GeSeSn4Te4 (space group R3m) / GGA-PBE / calculated minimum direct band gap: 0.187 eV
gallium aluminum sulfide GaAlS3 (space group C2/m) / GGA-PBEsol / calculated minimum direct band gap: 0.848 eV
zirconium oxide ZrO2 (space group P42/nmc), (100) surface plane, 7.2 Å slab / HSE06@PBE / calculated minimum direct band gap: 5.374 eV; vs experimental value: ZrO2 (tetragonal, P42/nmc): smallest direct gap 5.87 eV (film, nanostructure, 5 nm layers in Al2O3 nanolaminate, Al2O3 absorption subtracted, optical transmission and reflection)
SeTe2Zn3(11-20) surface (space group P3m1), 6.4 Å slab / HSE06@PBE / calculated minimum direct band gap: 2.641 eV